compound; space group; case; experiment; theory; result
RuIr; #123; (1+1) SL; -; PBE; "density 17.24 g/cm³; mean distance to the nearest neighbour 2.711 Å; lattice constant a 2.711 Å; lattice constant c 3.846 Å; mean distance from Ir to its 12 nearest neighbours 2.713 Å; mean distance from Ru to its 12 nearest neighbours 2.713 Å"
LaGdGe2Sn2; I-4m2; 1 + 1 superlattice; -; PBE; "density 6.981 g/cm³; mean distance to the nearest neighbour 2.872 Å; lattice constant a 4.241 Å; lattice constant c 17.96 Å; mean distance from La to its 12 nearest neighbours 3.403 Å; mean distance from Gd to its 12 nearest neighbours 3.510 Å"
Ba₃SrBiSb; #47; (2+2) SL; -; PBE; "density 5.232 g/cm³; mean distance to the nearest neighbour 3.586 Å; lattice constant a 5.264 Å; lattice constant b 5.316 Å; lattice constant c 18.83 Å; mean distance from Bi to its 9 nearest neighbours 3.731 Å"
ordered CdS₀.₅Te₀.₂₅Se₀.₂₅; #6; (1+1) SL; -; PBEsol; "density 5.368 g/cm³; mean distance to the nearest neighbour 2.575 Å; lattice constant a 7.011 Å; lattice constant b 4.287 Å; lattice constant c 7.413 Å; β of the conventional cell 90.02 °"
ordered Ta₀.₂₅Nb₀.₇₅C; #25; -; -; PBE; "density 9.382 g/cm³; mean distance to the nearest neighbour 2.239 Å; lattice constant a 3.112 Å; lattice constant b 5.355 Å; lattice constant c 5.392 Å; mean distance from C to its 6 nearest neighbours 2.241 Å"
TiMo2RuCN; Imm2; 1 + 1 superlattice; -; r²SCAN; "density 8.512 g/cm³; mean distance to the nearest neighbour 2.041 Å; lattice constant a 4.251 Å; lattice constant b 4.278 Å; lattice constant c 7.870 Å; mean distance from N to its 6 nearest neighbours 2.097 Å"
Au2CuPdIn3Sn; Pm; 2 + 2 superlattice; -; PBE; "density 10.37 g/cm³; mean distance to the nearest neighbour 2.760 Å; lattice constant a 8.643 Å; lattice constant b 3.661 Å; lattice constant c 10.39 Å; β of the conventional cell 90.17 °"
InGa2AlP4; Pm; -; -; PBEsol; "density 3.921 g/cm³; mean distance to the nearest neighbour 2.379 Å; lattice constant a 6.798 Å; lattice constant b 3.927 Å; lattice constant c 6.815 Å; β of the conventional cell 109.4 °"
SiGeO4; Pmma; 2 + 2 superlattice; -; LDA; "density 2.459 g/cm³; mean distance to the nearest neighbour 1.634 Å; lattice constant a 5.371 Å; lattice constant b 5.395 Å; lattice constant c 7.677 Å; mean distance from Si to its 4 nearest neighbours 1.604 Å"
Ba2SnGeO6; P4/mmm; 2 + 2 superlattice; -; PBEsol; "density 7.095 g/cm³; mean distance to the nearest neighbour 2.149 Å; lattice constant a 4.051 Å; lattice constant c 16.03 Å; mean distance from Sn to its 6 nearest neighbours 2.054 Å; mean distance from Ge to its 6 nearest neighbours 1.982 Å"
Nb2Re; Fmmm; -; -; r²SCAN; "density 12.31 g/cm³; mean distance to the nearest neighbour 2.721 Å; lattice constant a 3.214 Å; lattice constant b 4.596 Å; lattice constant c 13.59 Å; mean distance from Nb to its 8 nearest neighbours 2.805 Å"
AgCuIn₂Se₂S₂; #5; (1+1) SL; -; PBE; "density 5.136 g/cm³; mean distance to the nearest neighbour 2.439 Å; lattice constant a 8.221 Å; lattice constant b 11.77 Å; lattice constant c 5.833 Å; β of the conventional cell 134.4 °"
ordered Hf₀.₅Zr₀.₂₅Ti₀.₂₅O₂; #115; (2+2) SL; -; PBEsol; "density 8.147 g/cm³; mean distance to the nearest neighbour 2.022 Å; lattice constant a 3.520 Å; lattice constant c 20.53 Å; mean distance from Zr to its 4 nearest neighbours 2.051 Å; mean distance from Ti to its 4 nearest neighbours 1.979 Å"
RbCaYTe₃; #63; -; -; PBE; "density 4.098 g/cm³; mean distance to the nearest neighbour 3.128 Å; lattice constant a 4.733 Å; lattice constant b 16.75 Å; lattice constant c 12.21 Å; mean distance from Rb to its 13 nearest neighbours 4.246 Å"
anatase HfO₂; -; -; HfO2 (phase not stated): density 10.2 g/cm³; PBEsol; "density 8.467 g/cm³; mean distance to the nearest neighbour 2.048 Å; lattice constant a 3.973 Å; lattice constant c 10.46 Å; mean distance from Hf to its 6 nearest neighbours 2.071 Å"
ordered ZrTa₀.₅Nb₀.₅N₂; #11; (2+2) SL; -; r²SCAN; "density 9.406 g/cm³; mean distance to the nearest neighbour 2.222 Å; lattice constant a 5.331 Å; lattice constant b 3.069 Å; lattice constant c 11.05 Å; β of the conventional cell 90.22 °"
Rh2SiGe; Pmc21; 3 + 3 superlattice; -; r²SCAN; "density 8.835 g/cm³; mean distance to the nearest neighbour 2.417 Å; lattice constant a 9.737 Å; lattice constant b 6.358 Å; lattice constant c 5.584 Å; mean distance from Ge to its 8 nearest neighbours 2.610 Å"
Ag₂InSn; #10; (3+3) SL; -; PBEsol; "density 9.068 g/cm³; mean distance to the nearest neighbour 2.906 Å; lattice constant a 4.874 Å; lattice constant b 9.594 Å; lattice constant c 5.713 Å; β of the conventional cell 112.5 °"
MgScAu6; P-6m2; 1 + 1 superlattice; -; r²SCAN; "density 14.67 g/cm³; mean distance to the nearest neighbour 2.900 Å; lattice constant a 5.828 Å; lattice constant c 4.815 Å; mean distance from Sc to its 12 nearest neighbours 2.923 Å; mean distance from Mg to its 12 nearest neighbours 2.921 Å"
ordered Sn₀.₅Ge₀.₅Se₀.₅S₀.₅; #6; (4+4) SL; -; rev-vdW-DF2; "density 5.180 g/cm³; mean distance to the nearest neighbour 2.591 Å; lattice constant a 4.424 Å; lattice constant b 3.938 Å; lattice constant c 22.26 Å; β of the conventional cell 90.07 °"
Zr2MoWGe4Si4; Pmm2; 1 + 1 superlattice; -; r²SCAN; "density 7.641 g/cm³; mean distance to the nearest neighbour 2.732 Å; lattice constant a 4.720 Å; lattice constant b 4.744 Å; lattice constant c 8.396 Å; mean distance from W to its 10 nearest neighbours 2.760 Å"
CdHgZnS3; P3m1; -; -; PBEsol; "density 5.689 g/cm³; mean distance to the nearest neighbour 2.426 Å; lattice constant a 4.009 Å; lattice constant c 9.950 Å; mean distance from S to its 4 nearest neighbours 2.470 Å"
ordered TaZrSi₁.₅Ge₀.₅; #6; -; -; PBEsol; "density 8.674 g/cm³; mean distance to the nearest neighbour 2.627 Å; lattice constant a 4.754 Å; lattice constant b 3.673 Å; lattice constant c 7.688 Å; β of the conventional cell 90.12 °"
ordered Sc₀.₅Al₀.₂₅Ga₀.₂₅N; #10; (2+2) SL; -; PBEsol; "density 4.974 g/cm³; mean distance to the nearest neighbour 2.114 Å; lattice constant a 5.300 Å; lattice constant b 3.056 Å; lattice constant c 10.13 Å; β of the conventional cell 99.15 °"